Calculations on Zn2SiO4 (Imma) with HSE06 yield a lowest optical phonon at the zone centre (negative if imaginary) of 104.0 cm⁻¹.
With rVV10, we obtain for Zr<sub>4</sub>S<sub>3</sub>SeTe<sub>4</sub> (P3m1) (in the Sn<sub>4</sub>S<sub>3</sub>SeTe<sub>4</sub> lattice) a lowest optical phonon at the zone centre (negative if imaginary) of 16.16 cm⁻¹.
With HSE06, we obtain for C49 TiSi<sub>2</sub> (Cmcm) a lowest optical phonon at the zone centre (negative if imaginary) of 199.5 cm⁻¹.
With r2SCAN, we obtain for Ca<sub>4</sub>TiN<sub>4</sub> (P-1) a lowest optical phonon at the zone centre (negative if imaginary) of 87.06 cm⁻¹.
With SevenNet-0 (machine-learned potential), we obtain for Ca3LaFe4C4 (I4mm) (-1.5% biaxial strain in the (100) plane, other dimensions held) a lowest optical phonon at the zone centre (negative if imaginary) of 66.88 cm⁻¹.
Calculations on tetragonal Pt<sub>2</sub>Si (ε_[001] = -2%, uniaxial) with MACE-MPA-0 (machine-learned potential) yield a lowest optical phonon at the zone centre (negative if imaginary) of 145.6 cm⁻¹.
With PBEsol, we obtain for LiTaF<sub>6</sub> (Fm-3m) a lowest optical phonon at the zone centre (negative if imaginary) of -30.24 cm⁻¹.
With HSE06, we obtain for LaIr2B2N (I4/mmm) a lowest optical phonon at the zone centre (negative if imaginary) of 103.4 cm⁻¹.
Calculations on L12 AlCu<sub>3</sub> (Pm-3m) with optB88-vdW yield a lowest optical phonon at the zone centre (negative if imaginary) of 150.8 cm⁻¹.
With EAM (force field), we obtain for B2 NiAl (Pm-3m) (ε_[110] = +1%, uniaxial) a lowest optical phonon at the zone centre (negative if imaginary) of 317.7 cm⁻¹.
With PBEsol, we obtain for KAgZrF<sub>6</sub> (P312) a lowest optical phonon at the zone centre (negative if imaginary) of 23.34 cm⁻¹, a mean electronic relative permittivity of 2.160, a long-wavelength refractive index (mean over directions) of 1.470 and a birefringence (extraordinary less ordinary index) of -0.086.
With r2SCAN, we obtain for Rb<sub>2</sub>AgAuSe<sub>2</sub> (P-6m2) a lowest optical phonon at the zone centre (negative if imaginary) of 36.56 cm⁻¹.